{"compound": "ordered ZnSe0.25S0.75", "space_group": "P-43m", "system": "gallium dopant on a zinc site, ordered phase of the alloy", "method": "DFT-r2SCAN", "remark": "this charge state isn't settled", "Ga–S nearest-neighbour bond length for charge +1 [Å]": 2.30, "displacement of Ga from the lattice site in charge state +1 [Å]": 0.03, "Ga–S nearest-neighbour bond length for charge 0 [Å]": 2.48, "displacement of Ga from the lattice site in charge state 0 [Å]": 0.19}